DFT results

1. zinc-blende BeS, As-on-S substitution: r²SCAN, against HSE06's band edges defect's donor level, below the conduction-band bottom 3.52 eV, defect's acceptor level, above the valence-band top 1.70 eV, defect's deepest level, from the nearer band edge 1.70 eV
2. CaB2C6 (space group Fmm2): HSE06 computed least direct gap 1.04 eV, density 2.17 g/cm³, energy above competing phases 42 meV/atom
3. Fe2CoAl (space group Immm): r2SCAN density 6.92 g/cm³, energy above competing phases 51 meV/atom, cohesive energy 4.65 eV/atom, states at Fermi level 0.57 per eV per atom
4. K₂Ti₄O₉ (space group C2/m): DD-r²SCANH excess of the least direct gap over the band gap by DD-r2SCANH 0.08 eV
5. Ti₃O (112̄2) surface (space group P3̄1c): r2SCAN surface energy 1.96 J/m²
6. CdSnAsP (space group Cc): a fit to the RPA's screening (on r²SCAN's bands) inverse range of the screening 1.17 Å⁻¹
7. scheelite-type SrMoO₄ (space group I4₁/a): r²SCAN+U shear modulus 36 GPa, Young's modulus 92 GPa; vs observed: shear modulus = 36.37 GPa (298 K, Hill average from single-crystal elastic constants, ultrasonic pulse), Young's modulus = 87 GPa
8. Hf3GeN (space group Cmcm): r²SCAN, Reuss's bound at 300 K Reuss bulk modulus at 300 K by r2SCAN 174.3 GPa
9. normal spinel MnGa₂O₄: r²SCAN+rVV10 magnetic moment 0.00 μB per atom
10. Mg₃Zn₁₁ (space group Immm): r2SCAN formation energy -0.06 eV per atom
11. Ga₇Te₁₀ (space group R32): r2SCAN magnetic moment 0.00 μB per atom
12. YPt17O36 (space group P-3m1): optB86b-vdW density 10.28 g/cm³, energy above competing phases 79 meV/atom, states at Fermi level 0.21 per eV per atom